Calculated properties

| Compound | Symmetry | System | Theory | Result |
|---|---|---|---|---|
| Co1 Cu1 Ru1 Ti3 | P4mm, no. 99 | - | HSE06 hybrid DFT | DOS within ~0.4 eV of EF 0.578 states/eV per atom |
| Ta5WLi4 | Cmmm | - | DFT-LDA | DOS within ~0.4 eV of EF 0.714 states/eV per atom; mixing enthalpy with respect to I4/mmm Ta₃Li₂ and I4/mmm W₃Li₂ -39.24 meV atom⁻¹ |
| alpha-Ti | - | - | HSE12 | DOS within ~0.4 eV of EF 0.544 states/eV per atom |
| Se4 W1 Zn1 | C2/c, no. 15 | under 3 GPa pressure | rVV10 | DOS within ~0.4 eV of EF 0.358 states/eV per atom |